Computed values

Formula  System  Theory  Remark  Isotropic hyperfine parameter a(⁶⁹Ga) [MHz]  Ga-69 dipolar hyperfine constant A_dip (A∥ = A_iso + 2A_dip) [MHz]
alpha-GaN  Nb at the Ga position, charge +1, spin 1/2, about C1 symmetry, nucleus: Ga with 4 N at 1.93 to 1.98 Å, 3.16 Å from the atom with the most spin  r²SCAN on HSE06 geometries  the isotropic part lacks core polarization; in a test radical the isotropic part was over 25% off the all-electron value  93.4  2.82